hexagonal Ca₂TaWN₄ (space group P6̄m2) by isotropic Eliashberg theory in PBEsol -> isotropic Eliashberg T_c 8.4 K
rhombohedral LiTi₃P₄ (space group R3̄m) by isotropic Eliashberg theory in PBEsol -> isotropic Eliashberg T_c 2.0 K
hexagonal DyRh₃B₂ (space group P6/mmm) by isotropic Eliashberg theory in r2SCAN -> isotropic Eliashberg T_c 4.5 K
Heusler LuAu₂In by isotropic Eliashberg theory in PBEsol -> isotropic Eliashberg T_c 1.2 K
cubic KBi₂ (space group Fd3̄m) by isotropic Eliashberg theory in PBEsol -> isotropic Eliashberg T_c 3.0 K [measured: superconducting temperature = 3.58 K]
trigonal platinum dibismuthide (space group P3̄m1) by isotropic Eliashberg theory in PBEsol -> isotropic Eliashberg T_c 3.7 K [measured: PtBi2 (phase not stated): superconducting temperature = 0.155 K]
orthorhombic ScZrSi₂ (space group Amm2) by isotropic Eliashberg theory in PBEsol -> isotropic Eliashberg T_c 0.0 K
tetragonal YPdSi₃ (space group I4mm) by isotropic Eliashberg theory in PBEsol -> isotropic Eliashberg T_c 4.3 K
cubic Laves phase CaRh₂ by isotropic Eliashberg theory in r2SCAN -> isotropic Eliashberg T_c 16.8 K [measured: superconducting temperature = 6.4 K (C15)]
cubic Li₃Al (space group Fm3̄m) by isotropic Eliashberg theory in PBEsol -> isotropic Eliashberg T_c 1.6 K
hexagonal LuRh₃B₂ (space group P6/mmm) by isotropic Eliashberg theory in PBEsol -> isotropic Eliashberg T_c 3.5 K
LiN (space group I-4m2) by isotropic Eliashberg theory in PBEsol -> isotropic Eliashberg T_c 0.0 K
tetragonal RbIr₂Sb₂ (space group I4/mmm) by isotropic Eliashberg theory in PBEsol -> isotropic Eliashberg T_c 0.2 K
PtTe2 (space group P-3m1) by isotropic Eliashberg theory in PBEsol -> isotropic Eliashberg T_c 0.0 K
hexagonal CaPtP (space group P6̄m2) by isotropic Eliashberg theory in PBEsol -> isotropic Eliashberg T_c 2.2 K
cubic RhInSn (space group F4̄3m) by isotropic Eliashberg theory in PBEsol -> isotropic Eliashberg T_c 1.0 K
cubic LiMg₃ (space group Fm3̄m) by isotropic Eliashberg theory in PBEsol -> isotropic Eliashberg T_c 0.0 K
TlInBi (space group P63/mmc) by isotropic Eliashberg theory in PBEsol -> isotropic Eliashberg T_c 4.0 K
tetragonal Hf₂Cu (space group I4/mcm) by isotropic Eliashberg theory in r2SCAN -> isotropic Eliashberg T_c 7.8 K
rhombohedral Ra₃Pt₂ (space group R3̄m) by isotropic Eliashberg theory in PBEsol -> isotropic Eliashberg T_c 0.0 K
hexagonal YAlGe (space group P6₃/mmc) by isotropic Eliashberg theory in r2SCAN -> isotropic Eliashberg T_c 0.0 K
AcTc2Ru2Ge2 (space group Cmmm) by isotropic Eliashberg theory in PBEsol -> isotropic Eliashberg T_c 0.0 K
tetragonal Li₂CoH₄ (space group I4/mmm) by isotropic Eliashberg theory in PBEsol -> isotropic Eliashberg T_c 0.0 K
orthorhombic NbBeZn (space group Imma) by isotropic Eliashberg theory in PBEsol -> isotropic Eliashberg T_c 0.0 K